First-principles data

When orthorhombic Pt4MoV (Pmmm) is calculated with r2SCAN, the elastic constant C11 is 487 GPa, the elastic constant C12 is 197 GPa, the elastic constant C13 is 113 GPa, the elastic constant C22 is 410 GPa, the elastic constant C23 is 222 GPa and the elastic constant C33 is 465 GPa.

When monoclinic PtNi2Li2O6 (C2/m) is calculated with r2SCAN+U, the shortest Ni–O bond length is 1.88 Å, the shortest Pt–O bond length is 2.00 Å and the shortest Li–O bond length is 2.02 Å.

When tetragonal NiPrSb2 (P4/nmm) is calculated with r2SCAN, the Pr 5d electron count per atom (filled states) is 2.3, the occupied Pr 5d band centre relative to E_F is -2.56 eV, the Ni 3d electron count per atom (filled states) is 9.0, the occupied Ni 3d band centre relative to E_F is -1.73 eV, the Sb 5s electron count per atom (filled states) is 1.6 and the occupied Sb 5s band centre relative to E_F is -9.63 eV.

We ran r2SCAN on LaRuSn2 (P21/m) and found that its imaginary part of the interband dielectric function at 3 eV is 14 and its imaginary part of the interband dielectric function at 5 eV is 9.4.

When hexagonal InMgLa (P-62m) is calculated with r2SCAN, the colour parameter L* is 83, the CIELAB red-green coordinate a* is 0.00, the b* is 3 and the chroma C* is 3.

We ran r2SCAN on tetragonal Nb2ZrN (P4/nmm) and found that its formation energy per atom is -0.9 eV/atom.

We ran r2SCAN on hexagonal Ga3Sc10Ge3 (P-62m) and found that its elastic constant C11 is 196 GPa, its elastic constant C12 is 42.1 GPa, its elastic constant C13 is 36.6 GPa, its elastic constant C33 is 137 GPa and its elastic constant C44 is 60.2 GPa.

We ran r2SCAN on the 193Ir Mössbauer effect in monoclinic Sn3IrSr3 (C2/m) and found that its isomer shift (IS) at the Ir site relative to Ir metal is -0.03 mm/s.

When trigonal Y2CH2 (P-3m1) is calculated with r2SCAN, the colour parameter L* is 62, the CIELAB red-green coordinate a* is 3, the b* is 10 and the chroma C* is 11.

We ran r2SCAN shifted to the HSE06 gap on La4FeOS6 (P63mc) and found that its ordinary refractive index at 589 nm is 2.47 and its refractive index n_c at 589 nm is 2.63.

We ran r2SCAN+rVV10 on tetragonal AgXe2F10P (I4/mcm) and found that its electron density-of-states effective mass is 2.0 m_0, its effective density of states in the conduction band at 300 K is 7.2e+19 per cm³, its gap to the next-higher conduction band is 0.25 eV, its hole effective mass is 0.78 m_0, its hole DOS mass m_dh is 3.7 m_0 and its effective valence band density of states (300 K) is 1.8e+20 per cm³.

We ran r2SCAN on Y3Au3Al8 (C2/m) and found that its shortest Au–Al bond length is 2.55 Å, its NN Al–Al separation is 2.65 Å and its shortest Y–Al bond length is 3.07 Å.

When La4Pt2Cu5 (P2/m) is calculated with r2SCAN, the mean atoms-in-molecules (AIM) basin volume for La is 22.8 Å^3, the mean atoms-in-molecules (AIM) basin volume for Pt is 25.1 Å^3 and the mean atoms-in-molecules (AIM) basin volume for Cu is 21.1 Å^3.

When C27H33N3O5 (P1) is calculated with r2SCAN+rVV10, the C 2p electron count per atom (filled states) is 2.7, the centroid of the occupied C 2p PDOS (E_VBM = 0) is -5.63 eV, the H 1s electron count per atom (filled states) is 0.6, the centroid of the occupied H 1s PDOS (E_VBM = 0) is -5.82 eV, the O 2p electron count per atom (filled states) is 4.6 and the centroid of the occupied O 2p PDOS (E_VBM = 0) is -4.42 eV.

We ran r2SCAN on CoAs (P63/mmc) and found that its N_3d(E_F) of Co in states/(eV·Co atom) is 0.68, its N_4s(E_F) of As in states/(eV·As atom) is 0.026 and its N_4p(E_F) of As in states/(eV·As atom) is 0.24.

When K(NH3)2NH2 (C2221) is calculated with r2SCAN+rVV10, the formation energy per atom is -0.4 eV/atom.